Task: estimate the PBEsol+DMFT at 600 K with a fixed double counting, paramagnetic result for Co2Rh3Be4 (space group I4/mmm) (double counting: fixed, bands: pbesol, kelvin: 600).
Answer: band gap of the paramagnetic state from DMFT 0.0 eV, effective mass enhancement from dynamical mean-field theory 1.88, DMFT Sommerfeld coefficient per mole of formula units 59.5 mJ/(mol K²), maximum persistent local magnetic moment along one axis in the paramagnetic state (DMFT) 0.65 μB and largest instantaneous local magnetic moment along one axis from DMFT 1.54 μB

Task: estimate the r2SCAN result for HfZr2C (space group C2/m) (no spin).
Answer: atomic volume 18.9 A^3/atom

Task: estimate the r2SCAN+rVV10 result for ZrTaV2Se6 (space group P6_3).
Answer: net magnetic moment μ 0.00 μ_B/atom

Task: estimate the r2SCAN result for Mg3MnScN4 (space group Cm).
Answer: atomic volume 12.4 A^3/atom

Task: estimate the r2SCAN+U result for AuCrF3 (space group Cm).
Answer: crystallographic density D_x 6.90 g/cm^3, signed distance to the hull of all other phases (positive above) 72 meV/atom and electronic DOS g(E_F) 0.06 per eV per atom

Q: What does PBEsol+DMFT at 600 K with a fixed double counting give for VPd2 (space group Cmcm) (double counting: fixed, bands: pbesol, kelvin: 600)?
A: The relative DMFT spectral weight of the magnetic ions at the poorer gap edge (taken as 0 for no gap or a gap set by a wide band) is 0.00 %.

Q: What does r2SCAN give for Mn6RhAl (space group Amm2)?
A: The maximum local magnetic moment is 3.78 μB, the saturation magnetization is 0.78 T, the abs(P(E_F)) is 31 % and the lowest energy among non-FM spin configurations, referenced to FM is -156 meV per magnetic atom.

Task: estimate the optB86b-vdW result for AgBiI (space group P-3m1).
Answer: crystallographic density D_x 6.64 g/cm^3, signed distance to the hull of all other phases (positive above) 155 meV/atom and electronic DOS g(E_F) 0.03 per eV per atom

Q: What does r2SCAN+rVV10 give for Tl9BiTe6 (space group I4/m)?
A: The atomic volume is 32.4 A^3/atom.

Q: What does r2SCAN give for Sr2ZnAsN (space group P2_1/m)?
A: The atomic volume is 22.6 A^3/atom.

Task: estimate the r2SCAN+rVV10 result for CdSnAs (space group R-3m).
Answer: net magnetic moment μ 0.00 μ_B/atom

Q: What does r2SCAN give for Ca3SnO4 (space group R-3m)?
A: The atomic volume is 14.9 A^3/atom.

Task: estimate the r2SCAN result for Mn4FeGe (space group Cmmm).
Answer: K_0 105 GPa

Task: estimate the r2SCAN+U+rVV10 result for TiMoF8 (space group P-3).
Answer: shear elastic modulus 13 GPa and Young's modulus 33 GPa

Task: estimate the r2SCAN result for HfMoRu (space group P2/m).
Answer: atomic volume 16.4 A^3/atom

Q: What does r2SCAN give for PtAu2MoO6 (space group Pbcm)?
A: The net magnetic moment μ is 0.00 μ_B/atom.

Q: What does r2SCAN+rVV10 give for MgTe (space group P6_422)?
A: The K_0 is 43 GPa.

Q: What does r2SCAN+U give for Mn2Rh2S5 (space group P3m1)?
A: The crystallographic density D_x is 4.86 g/cm^3 and the signed distance to the hull of all other phases (positive above) is 32 meV/atom.

Q: What does scattering in proportion to the density of states in r2SCAN with spin-orbit coupling give for Na2Hg2Te3 (space group R-3m) (temperature: 300)?
A: The S (undoped, T = 300 K, τ⁻¹ ∝ DOS) is -129 μV K⁻¹.

Task: estimate the r2SCAN result for BaLa5Ga3 (space group Pnma).
Answer: maximum local magnetic moment 0.20 μB, saturation magnetization 0.08 T, abs(P(E_F)) 66 % and lowest energy among non-FM spin configurations, referenced to FM 8 meV per magnetic atom

Q: What does r2SCAN+rVV10 give for Cd2PF (space group I4_1/amd)?
A: The net magnetic moment μ is 0.00 μ_B/atom.

Q: What does r2SCAN+rVV10 give for ordered InSb0.125As0.875 (space group F-43m)?
A: The enthalpy of formation is -0.33 eV per atom.

Task: estimate the r2SCAN result for YMo (space group R-3m).
Answer: net magnetic moment μ 0.00 μ_B/atom

Q: What does r2SCAN give for Mo3Fe10Al20Si6 (space group I4/mmm)?
A: The atomic volume is 13.0 A^3/atom.

Q: What does r2SCAN+U+rVV10 give for ilmenite-type CuVO3 (space group R-3)?
A: The enthalpy of formation is -1.80 eV per atom.

Q: What does HSE06 give for Pd3TiO5 (space group P2/m)?
A: The calculated minimum direct energy gap is 1.02 eV, the calculated band gap with SOC is 1.01 eV, the crystallographic density D_x is 7.09 g/cm^3 and the signed distance to the hull of all other phases (positive above) is 45 meV/atom.

Task: estimate the r2SCAN result for Mg2ZrAu (space group P3).
Answer: atomic volume 20.3 A^3/atom

Q: What does r2SCAN+rVV10 give for the (11-1) surface of Hg3Cd4Te6I2 (space group Cm) (remark: perhaps lowered by a distortion)?
A: The E_surf is 0.31 J m-2.

Q: What does r2SCAN give for Ba2AgSbO5 (space group Cmcm)?
A: The atomic volume is 15.9 A^3/atom.

Q: What does r2SCAN give for Rh2MnAl (space group P4/mmm)?
A: The shear elastic modulus is 93 GPa and the Young's modulus is 241 GPa.

Task: estimate the r2SCAN result for Na12Li3Nb4O16 (space group I-43m) (remark: the magnetic order is undecided).
Answer: maximum local magnetic moment 0.31 μB, saturation magnetization 0.09 T and lowest energy among non-FM spin configurations, referenced to FM -0.2 meV per magnetic atom

Q: What does r2SCAN give for La2Rh3Bi2 (space group I2_13)?
A: The net magnetic moment μ is 0.00 μ_B/atom.